Calculated properties

At the DFT (r2SCAN) level, Hf₅Ga₄Pb [#83] shows an elastic shear modulus of 69 GPa and an elastic modulus of 174 GPa.
According to DFT (r2SCAN), GdZnSi [P63/mmc] has an elastic shear modulus of 64 GPa and an elastic modulus of 156 GPa.
At the r2SCAN+rVV10 level, gallium fluoride (GaF₃) [#167] shows an elastic shear modulus of 53 GPa and an elastic modulus of 119 GPa.
According to r2SCAN+rVV10, chalcopyrite silver gallium telluride has an elastic shear modulus of 17 GPa and an elastic modulus of 47 GPa.
At the DFT (r2SCAN) level, W₂CoIr₄Ga [#123] shows an elastic shear modulus of 149 GPa and an elastic modulus of 382 GPa.
According to r2SCAN+rVV10, RbV₂HTe₂ [#123] has an elastic shear modulus of 29 GPa and an elastic modulus of 69 GPa.
At the DFT (r2SCAN) level, HfNbSnB [#187] shows an elastic shear modulus of 89 GPa and an elastic modulus of 221 GPa.
At the DFT-PBE level, rock salt yttrium phosphide [#225] shows an elastic shear modulus of 59 GPa and an elastic modulus of 145 GPa.
According to DFT (r2SCAN), Mg2VPt3 [P4/mmm] has an elastic shear modulus of 81 GPa and an elastic modulus of 207 GPa.
At the DFT (r2SCAN) level, Li₂Mg₅Ni₃O₁₀ [#2] shows an elastic shear modulus of 112 GPa and an elastic modulus of 273 GPa.
According to DFT (r2SCAN), Li₅Mg₃MoO₈F [#146] has an elastic shear modulus of 59 GPa and an elastic modulus of 146 GPa.
At the DFT (r2SCAN) level, CaPd₂AuBi [#129] shows an elastic shear modulus of 25 GPa and an elastic modulus of 69 GPa.
According to DFT-PBE, Ti₅SnS₄ [#166] has an elastic shear modulus of 37 GPa and an elastic modulus of 100 GPa.
At the r2SCAN+rVV10 level, Cu₃BrCl₂ [#44] (spin polarisation off) shows an elastic shear modulus of 9 GPa and an elastic modulus of 26 GPa.
According to DFT (r2SCAN), KFe₂As₂ [#139] has an elastic shear modulus of 22.7 GPa and an elastic modulus of 56.3 GPa.
According to DFT-PBE, Ti₂InB₂ [#187] has an elastic shear modulus of 118 GPa and an elastic modulus of 280 GPa.
According to DFT (r2SCAN), Pt7Pb [I4/mmm] has an elastic shear modulus of 43 GPa and an elastic modulus of 121 GPa.
According to DFT (r2SCAN), KP₂N₃F₂ [#157] has an elastic shear modulus of 32 GPa and an elastic modulus of 75 GPa.
According to DFT (r2SCAN), NaLi(N₃)₂ [#2] has an elastic shear modulus of 13 GPa and an elastic modulus of 34 GPa.
According to DFT-PBE, ZrTaOsIr [Pmmm] has an elastic shear modulus of 73.8 GPa and an elastic modulus of 199 GPa.
According to r2SCAN+rVV10, GdNiZnGa₃ [#63] has an elastic shear modulus of 62 GPa.
According to DFT (r2SCAN), lanthanum fluoride (LaF₃) [#62] has an elastic shear modulus of 43 GPa and an elastic modulus of 112 GPa. Experimentally, LaF3 (P-3c1) has a shear modulus of 46 GPa and a Young's modulus of 120 GPa.
At the DFT (r2SCAN) level, V3MnB2 [Amm2] shows an elastic shear modulus of 167 GPa and an elastic modulus of 370 GPa.
At the DFT (r2SCAN) level, Mo₃Ga₃GeSi₂ [#5] shows an elastic shear modulus of 128 GPa and an elastic modulus of 313 GPa.